First-principles data

(0001) surface of β-Si3N4 bearing 6.0 NH2 and 6.0 NH per square nanometer, band of the antisymmetric N-H stretch of weakly hydrogen-bonded NH2 bonded to Si (the lower in wavenumber of 2 such; one mode per cell) at the reacting site after the step Mo(CO)6 → Mo(CO)5* + CO, cell area 1.5 nm² by r2SCAN+rVV10 (remark: the product may have lower forms) -> hydrogen bond length H···N or H···O 2.41 Å